V4YCa3O12 (space group Pm) | r2SCAN+U | largest spin moment within a sphere: 0.99 μB | mean spin splitting in the top 1 eV of filled states: 0.004 eV | mean spin splitting in the bottom 1 eV of empty states: 0.004 eV
PdMn3Nb2 (space group Ama2) | r2SCAN | largest spin moment within a sphere: 3.27 μB | best other order less best altermagnet: -47 meV per magnetic atom
Ni2TlS2 (space group I4/mmm) | r2SCAN | largest spin moment within a sphere: 1.02 μB
MnZrB4 (space group Pbam) | r2SCAN | largest spin moment within a sphere: 1.83 μB | best other order less best altermagnet: -18 meV per magnetic atom
Ti3CoIr2GaAl2 (space group Amm2) | r2SCAN | largest spin moment within a sphere: 0.73 μB
NpYBa2O6 (space group C2/m) | r2SCAN | largest spin moment within a sphere: 1.82 μB
OsRuGd2P2O2 (space group P-4m2) | r2SCAN | largest spin moment within a sphere: 6.85 μB | mean spin splitting in the top 1 eV of filled states: 0.003 eV | mean spin splitting in the bottom 1 eV of empty states: 0.009 eV | best other order less best altermagnet: 0.7 meV per magnetic atom
TiVAu (space group P4/nmm) | r2SCAN | largest spin moment within a sphere: 1.69 μB